r²SCAN+rVV10 gives CH4 on the chlorinated monoclinic HfO2 (-111) surface (Cl: 2.3 terminal, 6.9 bridging per nm²) (undissociated, 0.76 molecules/nm²) a deformation energy of the surface of 0.00 eV, a deformation energy of the adsorbate of 0.00 eV, an interaction energy of the deformed adsorbate and surface of -0.15 eV, a nonlocal dispersion term of the adsorption energy of -0.10 eV, a zero-point energy change on adsorption of 0.03 eV and a highest harmonic wavenumber of the adsorbate of 3144 cm-1.
DFT (r2SCAN) predicts that Al at the Σ5 (210)/[001] symmetric tilt GB in body-centred cubic Mo (preferred segregation site, areal solute density 1/0.89 nm⁻²) has a shortest Al-Mo distance from the solute of 2.55 Å, a Bader charge of the Al solute of 1.36 e and a Voronoi volume of the Al solute of 15.1 Å³.
DFT (PBEsol) gives the band of the O-H stretch of hydrogen-bonded OH bonded to two Al (2 modes per cell) at the reacting site before the step O-H* + HfI4 → O-HfI3* + HI on hydroxyl-covered (0001) face of alpha-Al2O3 with 15.3 bridged OH groups/nm² (1.4 nm² per periodic cell) (remark: not checked against measurements) an infrared intensity (per cell, field normal to the surface) of 0.6 km/mol.
hybrid DFT (HSE06) gives interstitial Au in zinc-blende GeSi (Δμi = 0 for all elements, relative to the elemental phases) (remark: a lower state may be missing; not checked against measurements) a formation energy with Fermi level in mid gap of 2.86 eV, a most stable charge with Fermi level in mid gap of 1 e, a formation energy with Fermi level at valence band top (charge +1) of 2.31 eV and a formation energy with Fermi level at valence band top (charge 0) of 3.08 eV.
r²SCAN+rVV10 gives Fe replacing a host Li atom at the 180° domain wall lying in the (11-20) plane of ferroelectric LiNbO3 (R3c) (for the Y wall, with a charge-+2 defect at (0.25, 0.25, 0.25) in rhombohedral coordinates of the non-polar parent and a wall defect density of 1 per 82 Å²) (remark: not checked against measurements) a barrier for the same area of wall without the defect of 0.212 eV.
LAK on r²SCAN geometries gives an H atom (of a hydroxyl; nearest O at 0.967 and 2.83 Å; its O has Zn at 2.15 Å (which has 5 O), In at 2.21 Å (6 O), In at 2.31 Å (5 O)) at interstitial H (charge -1; as a hydroxyl; nearest metals Zn at 2.6 Å, In at 2.7 Å, In at 2.7 Å, Ga at 3.0 Å and Ga at 3.3 Å) in amorphous InGaZnO4 of low density (5.24 g/cm³) (remark: such values missed their lab check, which had only other elements; a learned potential made the glass; metals trap two of the electrons, and in HSE06 such forms are almost never as stable as charge +1; includes a lasting rearrangement of the glass) a quadrupole coupling C_Q of ²H of 0.304 MHz and a field-gradient asymmetry η of 0.02.
RPA@PBEsol//r²SCAN+rVV10 predicts that Hf(NMe2)4 adsorbed on hydroxylated monoclinic ZrO2(-111), with 4.5 bridging OH per nm² (coverage 0.75 per nm², intact) (remark: not checked against measurements; a bond of the surface opens) has an adsorption energy (negative if bound) of -2.61 eV.
transition-state theory with Eckart tunneling on r²SCAN-D4//ωB97X-D3(BJ) gives the gas-phase reaction Si(CH3)3(N(CH3)2) + SiH(NH2)3 → SiH(CH3)3 + Si(NH2)3(N(CH3)2) (second reactant: a molecular model of a hydride on nitride; surface modeled: silicon nitride) (remark: not checked against measurements) a log10 of the rate constant in cm³ molecule⁻¹ s⁻¹ (100 °C, high-pressure limit) of -31.1, a log10 of the rate constant in cm³ molecule⁻¹ s⁻¹ (200 °C, high-pressure limit) of -28.1, a log10 of the rate constant in cm³ molecule⁻¹ s⁻¹ (300 °C, high-pressure limit) of -26.2 and a log10 of the rate constant in cm³ molecule⁻¹ s⁻¹ (400 °C, high-pressure limit) of -24.8.
rev-vdW-DF2//r²SCAN+rVV10 gives MoOCl4 adsorbed on a full inhibitor layer of butanethiol (bound by BuSH → C4H9* + S* + ½ H2; 2.7 per nm²), less one molecule per cell, on clean (110) facet of W (in-plane cell area 1.48 nm²) (remark: not checked against measurements) a molecular adsorption energy (negative if bound) of -4.61 eV.
hybrid DFT (HSE06) gives an unsaturated bond on a Si atom bonded to three C atoms, close to the interface of SiO2 on 4H-SiC(11-20) (0.8 Å into the 4H-SiC from interface 1, Fermi level at the VBM of 4H-SiC, against H2 molecules) (remark: one site in one model; not checked against measurements) a formation energy from the H-passivated site (charge +1) of 0.03 eV, a formation energy from the H-passivated site (charge 0) of 1.60 eV and a formation energy from the H-passivated site (charge -1) of 4.42 eV.
r²SCAN+rVV10 gives SiH3(NMe2) adsorbed on bare Ge(100), with buckled dimers (p(2×2)) (undissociated, 0.78 molecules/nm²) (remark: this method missed its lab check) an adsorption energy (negative if bound) of -1.44 eV.
PBEsol ΔSCF on r²SCAN+rVV10 geometries gives an N atom (in C6H18HfN3; bonded to 2 C and Hf; one of 2 alike) of the adsorbed product of the step Hf(NMe2)4 → Hf(NMe2)3* + NMe2* on 0.25 ML O(hcp)/Ru(0001)-(2×2) (adsorbed at an areal density of 0.99/nm²) (remark: its lab check passed, but had no case like this; the product may have lower forms; the hole is probably overscreened in this small cell) a core-level N 1s binding energy (from the Fermi level, calibrated to one measured line) of 397.88 eV.
harmonic transition-state theory on optB88-vdW//rev-vdW-DF2 predicts that the elementary step HCO* + * → CO* + H* on Rh(211) (remark: the same calculation in rev-vdW-DF2 missed its lab check on barriers) has a log10 of the forward rate constant in s⁻¹ (200 °C) of 12.9, a log10 of the forward rate constant in s⁻¹ (300 °C) of 13.0, a log10 of the forward rate constant in s⁻¹ (400 °C) of 13.1 and a log10 of the backward rate constant in s⁻¹ (300 °C, per site at unit coverages) of 2.0.
r²SCAN+rVV10 gives wurtzite-structure GaN with 8.33% of its cation sites occupied by Lu ((0001) film, 0% epitaxial strain, one Ga44Lu4N48 SQS supercell) (remark: not checked against measurements) a longitudinal sound speed along c at open circuit of 7.33 km/s.
DD-PBE0 predicts that O interstitial in amorphous In-Zn-O (In:Zn = 1:2) (at a site where it rests at charge 0 as a peroxide ion, with O bonded to In at 2.18 Å, In at 2.23 Å, In at 2.32 Å, and O bonded to Zn at 2.02 Å, Zn at 2.05 Å, Zn at 2.27 Å) (remark: a learned potential made the glass; not checked against measurements, and a related check on crystals missed; one site in one model; includes a lasting rearrangement of the glass) has a transition level below conduction band (0/-2) of 0.85 eV and a transition level above valence band (0/-2) of 1.76 eV.
hybrid DFT (HSE06) predicts that an As-on-Ta substitution in ferroelectric LiTaO3 (remark: this charge state isn't settled) has a distance from the As atom to its nearest neighbour, O (charge +2) of 1.80 Å and a displacement of the As atom from the lattice site (charge +2) of 0.31 Å.